Crystal; Symmetry; Case; Theory; Remark; Result
monoclinic IrCu2; #12; -; hybrid DFT (HSE06); -; near-Fermi-level density of states (DOS, window half-width ≈ 0.2 eV) 0.622 states/eV per atom
tetragonal Y2BiO2; #139; +1.2% biaxial strain in the (100) plane; DFT (PBEsol); -; "near-Fermi-level density of states (DOS, window half-width ≈ 0.2 eV) 0.120 states/eV per atom; elastic strain energy 1.548 meV per atom; mean in-plane stress (negative in compression) 1.180 GPa"
hexagonal SnFe3Ge2; #191; -0.5% uniaxial strain along [11-20]; rev-vdW-DF2; -; "near-Fermi-level density of states (DOS, window half-width ≈ 0.2 eV) 1.109 states/eV per atom; spin polarization around the Fermi energy -42.80 %; largest on-site spin moment 1.431 Bohr magnetons"
NiAl; Pmmn; -; hybrid DFT (HSE06); -; "near-Fermi-level density of states (DOS, window half-width ≈ 0.2 eV) 0.350 states/eV per atom; average Fermi velocity 8.713 10⁵ m/s"
TiGeSi; P4/mmm; -; hybrid DFT (HSE06); -; near-Fermi-level density of states (DOS, window half-width ≈ 0.2 eV) 0.506 states/eV per atom
tetragonal Ti2VNi; #123; -; DFT-LDA; -; "near-Fermi-level density of states (DOS, window half-width ≈ 0.2 eV) 1.106 states/eV per atom; average Fermi velocity 3.027 10⁵ m/s"
bcc elemental potassium; -; +2% biaxial strain in the (001) plane; AM05; -; "near-Fermi-level density of states (DOS, window half-width ≈ 0.2 eV) 0.759 states/eV per atom; average Fermi velocity 8.236 10⁵ m/s; elastic strain energy 0.549 meV per atom; mean in-plane stress (negative in compression) 0.072 GPa"
NbW3RuC5; P3m1; -; WC; -; near-Fermi-level density of states (DOS, window half-width ≈ 0.2 eV) 0.274 states/eV per atom
MgNiPtZn; F-43m; on the lattice of MgIrPtZn; hybrid DFT (HSE06); doubtful: the cells may be in different spin or electronic states, so their differences needn't come from the stated change; near-Fermi-level density of states (DOS, window half-width ≈ 0.2 eV) 0.251 states/eV per atom
orthorhombic ZrTaAl; #74; -; rMS-RPBEl; -; near-Fermi-level density of states (DOS, window half-width ≈ 0.2 eV) 0.889 states/eV per atom
BaPt2In2; I4/mmm; at 3 GPa; AM05; -; near-Fermi-level density of states (DOS, window half-width ≈ 0.2 eV) 0.571 states/eV per atom
ScPdNi4; F-43m; -; SG4; -; "near-Fermi-level density of states (DOS, window half-width ≈ 0.2 eV) 1.161 states/eV per atom; GH 89.04 GPa; Young's modulus (Voigt–Reuss–Hill average) 230.4 GPa; stiffness matrix element C11 293.9 GPa; stiffness matrix element C12 132.0 GPa; stiffness matrix element C44 94.85 GPa"
tetragonal SrCuO2; -; +1.2% uniaxial strain along [110]; DFT-LDA; -; "near-Fermi-level density of states (DOS, window half-width ≈ 0.2 eV) 0.184 states/eV per atom; average Fermi velocity 6.593 10⁵ m/s"
rhombohedral BaPdNiSi; #160; -; r²SCAN+rVV10; -; "near-Fermi-level density of states (DOS, window half-width ≈ 0.2 eV) 0.615 states/eV per atom; average Fermi velocity 5.223 10⁵ m/s"
HfZr2Pt3Sn3; Amm2; -; r²SCAN+rVV10; -; near-Fermi-level density of states (DOS, window half-width ≈ 0.2 eV) 0.485 states/eV per atom
cubic ScIrAg6; #225; -; vdW-DF-C09; doubtful; near-Fermi-level density of states (DOS, window half-width ≈ 0.2 eV) 0.534 states/eV per atom